Calculated properties

[r²SCAN-D4/SMD//B3LYP-D4] the aqueous cleavage of the Si-O bond of Si(NH2)(OH)2-OSiH3 (a cluster model of silicon oxynitride) by water (helped by H3PO4), 3 further explicit waters, etchant at 1 mol/L, associative path (remark: this method missed its lab check; the change with temperature is unreliable; probably overstates the barrier, as another protonated group would leave first; rough, as its top isn't a saddle): log₁₀(k_TST/s⁻¹) per bond (80 °C, [etchant] = 1 M) = 5.4, log₁₀(k_TST/s⁻¹) per bond (160 °C, [etchant] = 1 M) = 6.7
[r²SCAN-D4/SMD//B3LYP-D4] aqueous cleavage of the Si-O bond of SiF-O at a corner of the prism Si6O9, on the edge between its two triangles, whose other corners bear H (a cluster model of SiO2) by water, associative pathway in pure water, 3 extra explicit H2O (remark: this method missed its lab check; the change with temperature is unreliable): lg(k/s⁻¹) per bond from Eyring theory in pure H2O at 80 °C = 3.1, lg(k/s⁻¹) per bond from Eyring theory in pure H2O at 160 °C = 3.4
[ωB97M-V/C-PCM//B3LYP-D4] NH3-assisted oxidation by H2O2 in water of the Si-Ge bond in a Si(GeH3)3-GeH3 cluster representing SiGe, 3 additional explicit water molecules, 1 M preassociated etchant, stepwise oxidation (remark: this method missed its lab check; the change with temperature is unreliable; ωB97M-V's barriers for Ge and SiGe are far above those from measured etch rates): log10 of the pseudo-first-order Eyring rate constant per bond in s⁻¹ at 80 °C and 1 mol/L preassociated etchant = -3.4
[r²SCAN-D4/SMD//B3LYP-D4] wet-etch step in which aqueous F⁻ breaks the Si-Cl bond of Si(SiH3)3-Cl (a model cluster for silicon previously etched with a halogen), with 3 extra explicit water molecules and 1 M etchant, via an associative route (remark: this method missed its lab check; the change with temperature is unreliable; rough, as its top isn't a saddle): log₁₀(k_TST/s⁻¹) per bond (80 °C, [etchant] = 1 M) = 6.6
[r²SCAN-D4/SMD//B3LYP-D4] aqueous Si(OH)3-CH2Si(OH)3 + HF2⁻ reaction (Si-C bond broken, SiC or SiCO cluster model), with 3 extra explicit water molecules and 1 M etchant, via an associative route (remark: this method missed its lab check; the change with temperature is unreliable): log₁₀(k_TST/s⁻¹) per bond (80 °C, [etchant] = 1 M) = -6.5
[LC-ωPBE-D3(BJ)/SMD//B3LYP-D4] OH⁻-induced cleavage of the Sn-O bond in the Sn(OH)3-OSn(OH)2CH3 cluster model of a tin-oxo resist, in aqueous solution, hydrolysis in 1 M etchant with 3 extra explicit solvent waters (remark: this method missed its lab check; the change with temperature is unreliable; the metal has fewer neighbors than in many solids, so may react far more easily than its film; the metal may hold too few waters; ωB97M-V's barriers on metals are below measured ones; forms with a further bridge, which can be much lower, were left out): log₁₀(k_TST/s⁻¹) per bond (80 °C, [etchant] = 1 M) = 7.4
[r²SCAN-D4/SMD//B3LYP-D4] H3PO4-mediated In–N bond scission in the InN model cluster In(OH)2(H2O)-NHIn(OH)2(H2O) in water, 3 additional explicit H₂O, etchant at 1 mol L⁻¹, path starting with binding of the new group at the metal center (remark: this method missed its lab check; the change with temperature is unreliable; the metal has fewer neighbors than in many solids, so may react far more easily than its film; the metal may hold too few waters; ωB97M-V's barriers on metals are below measured ones; forms with a further bridge, which can be much lower, were left out): log₁₀(k_TST/s⁻¹) per bond (80 °C, [etchant] = 1 M) = 1.8
[LC-ωPBE-D3(BJ)/SMD//B3LYP-D4] solution-phase oxidation of the Si-Si linkage of SiF3-Si(SiH3)2GeH3 (a molecular cluster representing SiGe) by HO2⁻ in water, stepwise oxidative pathway, 1 M etchant, 3 added explicit waters (remark: this method missed its lab check; the change with temperature is unreliable): log₁₀(k_TST/s⁻¹) per bond (80 °C, [etchant] = 1 M) = 4.4
[ωB97M-V/C-PCM//B3LYP-D4] the aqueous cleavage of the Si-N bond of Si(NH2)2(OH)-N(SiH3)2 (a cluster model of silicon nitride) by F⁻ with NH4⁺, 3 further explicit waters, etchant at 1 mol/L, its parts already together, associative path (remark: this method missed its lab check; the change with temperature is unreliable; probably overstates the barrier, as another protonated group would leave first; ωB97M-V's Si-N barriers are far below those from measured etch rates): log10 of the pseudo-first-order Eyring rate constant per bond in s⁻¹ at 80 °C and 1 mol/L preassociated etchant = 1.5
[LC-ωPBE-D3(BJ)/SMD//B3LYP-D4] Si-Si bond rupture of Si(OH)F-Si under attack by water (with help from H3PO4) in aqueous solution, on an edge of a ten-atom cage of silicon with H caps, as on a (100) face (cluster model), with 3 extra explicit water molecules and 1 M etchant, via an associative route (remark: this method missed its lab check; the change with temperature is unreliable): log₁₀(k_TST/s⁻¹) per bond (80 °C, [etchant] = 1 M) = -4.0, log₁₀(k_TST/s⁻¹) per bond (160 °C, [etchant] = 1 M) = -2.9
[LC-ωPBE-D3(BJ)/SMD//B3LYP-D4] Si–O bond cleavage in Si(CH2CH2CF3)(CH3)2-OSiH3 (silylated oxide or low-k film cluster model) by OH⁻ in aqueous solution, with 3 extra explicit water molecules and 1 M etchant, via an associative route (remark: this method missed its lab check; the change with temperature is unreliable): log₁₀(k_TST/s⁻¹) per bond (80 °C, [etchant] = 1 M) = -0.7
[PBE0-D3(BJ)/SMD//B3LYP-D4] aqueous cleavage of the Si-O bond of Si(OH)3-OB(OH)2 (a cluster model of borosilicate glass) by two HF, 3 more waters included explicitly, 1 mol dm⁻³ etchant with its components already associated, proceeds associatively (remark: this method missed its lab check; the change with temperature is unreliable): log10 of the pseudo-first-order Eyring rate constant per bond in s⁻¹ at 80 °C and 1 mol/L preassociated etchant = 2.8
[LC-ωPBE-D3(BJ)/SMD//B3LYP-D4] Ge–O bond cleavage in Ge(OGeH3)2(OH)-OGeH3 (a cluster model of GeO2) by HF2⁻ in aqueous solution, with 3 extra explicit water molecules and 1 M etchant, via an associative route (remark: this method missed its lab check; the change with temperature is unreliable): log₁₀(k_TST/s⁻¹) per bond (80 °C, [etchant] = 1 M) = 4.6
[ωB97M-V/C-PCM//B3LYP-D4] aqueous Hf–N bond cleavage by HF and H3O⁺ in the Hf(OH)3-NHHf(OH)3 cluster model of an oxidized hafnium nitride surface, 3 additional explicit water molecules, 1 M preassociated etchant, incoming ligand binds to the metal first (remark: this method missed its lab check; the change with temperature is unreliable; the metal has fewer neighbors than in many solids, so may react far more easily than its film; the metal may hold too few waters; ωB97M-V's barriers on metals are below measured ones; forms with a further bridge, which can be much lower, were left out): log10 of the pseudo-first-order Eyring rate constant per bond in s⁻¹ at 80 °C and 1 mol/L preassociated etchant = 3.3
[LC-ωPBE-D3(BJ)/SMD//B3LYP-D4] Si-O scission of Si(CF3)(OH)2-OSiH3 by H2O in pure water, modelling a low-k film or a silane-derived monolayer, associative pathway in pure water, 3 extra explicit H2O (remark: this method missed its lab check; the change with temperature is unreliable): lg(k/s⁻¹) per bond from Eyring theory in pure H2O at 80 °C = 4.7, lg(k/s⁻¹) per bond from Eyring theory in pure H2O at 160 °C = 4.5
[r²SCAN-D4/SMD//B3LYP-D4] Si(SiH3)F2-H + H2O (aqueous Si–H cleavage, H3PO4-assisted, Si cluster model), with 3 extra explicit water molecules and 1 M etchant, via an associative route (remark: this method missed its lab check; the change with temperature is unreliable): log₁₀(k_TST/s⁻¹) per bond (80 °C, [etchant] = 1 M) = 4.7, log₁₀(k_TST/s⁻¹) per bond (160 °C, [etchant] = 1 M) = 4.4